Calculated properties

| Crystal | System | Functional | d(N–H) of the most positively charged hydrogen [Å] | Zero-point energy correction [kJ/mol] | Number of atoms directly bonded to the silver atom |
|---|---|---|---|---|---|
| [Ag(CH$_{2}$N$_{5}$)$_{2}$]⁻ in aqueous solution | linear, singlet, ligand bound by 2 ring N; ligand, in any protonation state: 5-aminotetrazolate | B3LYP-D4/C-PCM with no outer waters | 1.017 | 276.5 | 2 |